According to r2SCAN, NiAl [Pm-3m] (in compression along [100], other stresses relaxed) (remark: past the first instability in r2SCAN) has a distance between the Ni-Ni neighbours that the load stretches most (at 12% compressive strain) of 2.996 Å, a distance between the Ni-Ni neighbours that the load stretches most (at 14% compressive strain) of 3.015 Å, a distance between the Ni-Ni neighbours that the load stretches most (at 16% compressive strain) of 3.033 Å, a distance between the Ni-Ni neighbours that the load stretches most (at 18% compressive strain) of 3.053 Å, a distance between the Ni-Ni neighbours that the load stretches most (at 20% compressive strain) of 3.070 Å and a distance between the Ni-Ni neighbours that the load stretches most (at 22% compressive strain) of 3.091 Å.

At the r2SCAN level, NiSi [Pnma] (MnP-type structure, axes b < a < c, in compression along [100], other stresses relaxed) shows a distance between the Ni-Ni neighbours that the load stretches most (at 10% compressive strain) of 2.808 Å, a distance between the Ni-Ni neighbours that the load stretches most (at 12% compressive strain) of 2.850 Å, a distance between the Ni-Ni neighbours that the load stretches most (at 12.5% compressive strain) of 2.912 Å, a distance between the Ni-Ni neighbours that the load stretches most (at 12.8% compressive strain) of 2.981 Å, a distance between the Ni-Ni neighbours that the load stretches most (at 13% compressive strain) of 3.194 Å and a distance between the Ni-Ni neighbours that the load stretches most (at 14% compressive strain) of 3.289 Å.